[DD-PBE0 on HSE06 geometries] 4H-SiC [P6₃mc], silicon vacancy defect paired with a titanium dopant on a silicon site (Vac_Si–Ti_Si), 4H polytype, charge -3, spin 1/2, on the hexagonal site of Si and the quasi-cubic site of Si, about C1 symmetry, nucleus: C with 4 Si at 1.88 to 1.91 Å, 2.91 Å from the atom with the most spin: isotropic ¹³C hyperfine coupling a = 13.6 MHz, axial ¹³C hyperfine coupling b (A∥ = a + 2b) = 5.47 MHz, net spin on the atom (in its Voronoi cell) = 0.047 electrons